First-principles data

HSE06 on r²SCAN geometries gives an In atom (bonded to 5 O; 3.49 Å from the defect) at an O vacancy holding two H (charge +2; as one H on metal and a hydroxyl; the missing O was bonded to 3 In; nearest metals In at 2.0 Å, In at 2.1 Å, In at 2.3 Å, Zn at 3.1 Å and In at 3.2 Å) in a-InGaZnO4 (remark: such values missed their lab check, which had only other elements; a learned potential made the glass) a nuclear quadrupole interaction constant C_Q(¹¹⁵In) of -269 MHz.